First-principles data

| Formula | Symmetry | Case | Method | Remark | Lowest optical phonon at the zone centre (negative if imaginary) [cm⁻¹] |
|---|---|---|---|---|---|
| PtCu3 | Pm-3m | - | PET-OMat-S (machine-learned potential) | - | 139.1 |
| Pd2AgSb | P4/mmm, #123 | - | optPBE-vdW | - | -32.58 |
| ZrSnSi4CGe5 | R3 | - | MACE-MPA-0 (machine-learned potential) | doubtful: it relaxed to a cell whose proportions differ from the given one's by over 8% | 30.90 |
| zirconium germanate | I41/amd, #141 | - | r²SCAN | - | 109.6 |
| Ti2Pt6B | Fm-3m, #225 | - | PET-OMat-S (machine-learned potential) | - | 27.99 |
| Pd2NiPtGe2 | P-4m2 | - | MACE-MPA-0 (machine-learned potential) | - | 72.56 |
| MoCoPt2 | P4/mmm | - | EAM (force field) | - | 101.5 |
| TiV4Mo | F-43m, #216 | - | HSE06 | - | 50.90 |
| NbRu2Al6 | Fmmm, #69 | - | PET-OMat-S (machine-learned potential) | - | 25.15 |
| AgCu3In | P-1, #2 | - | PET-OMat-S (machine-learned potential) | - | 55.99 |
| Au3Cd4 | Immm | - | PET-OMat-S (machine-learned potential) | - | 38.21 |
| TaPt6Ni2 | C2/m, #12 | - | EAM (force field) | - | 61.48 |
| CrNi6Sb | P4/mmm, #123 | - | GGA-PBEsol | - | 119.2 |
| Fe2RhCo2NiGa2 | P-4m2, #115 | - | SevenNet-l3i5 (machine-learned potential) | - | 65.43 |
| In2Ga3Al2N7 | R3m | - | PET-OMat-S (machine-learned potential) | - | 53.51 |
| Lu2InGaC2O2 | P3m1, #156 | - | r²SCAN | - | 62.92 |
| Na2Al2SeS3 | C2, #5 | - | PET-MAD-S 1.6 (machine-learned potential) | - | 84.07 |
| Co4Ni3 | I4/mmm, #139 | - | EAM (force field) | - | 91.86 |
| Cu2CdTiTe4 | I-42m, #121 | - | PET-OMat-S (machine-learned potential) | - | 41.16 |
| nickel disilicide | Fm-3m, #225 | - | LDA | - | 313.9 |
| MgLa2SiO6 | R-3, #148 | - | MACE-MPA-0 (machine-learned potential) | - | 45.86 |
| Ta2Nb2VN5 | P-6m2 | - | PET-OMAD-S (machine-learned potential) | - | 81.69 |
| HgTaNi2 | P4/mmm | - | SevenNet-l3i5 (machine-learned potential) | - | 61.81 |
| CaHfPb2O6 | P4mm, #99 | - | GGA-PBEsol | - | -80.32 |
| Ta2CrGe3C6 | P3m1, #156 | - | MACE-MPA-0 (machine-learned potential) | - | 42.88 |
| PdAgZnIn | F-43m, #216 | - | PET-OMat-S (machine-learned potential) | - | 86.69 |
| Mn2Fe2Ni3 | Imm2 | - | MEAM (force field) | - | 80.00 |
| Ga4AlInN6 | Cmmm, #65 | +1.6% strain along the [001] axis, no transverse cell relaxation | GGA-PBEsol | - | -74.81 |
| YScSb | I4/mmm, #139 | - | N12 | - | 90.56 |
| GeSiO4 | F-43m, #216 | - | GGA-PBEsol | - | -126.3 |
| SrPdSb3 | I4mm, #107 | - | GGA-PBEsol | - | 44.49 |
| Ir2Bi5O12 | C2/m, #12 | - | MACE-MPA-0 (machine-learned potential) | - | 39.94 |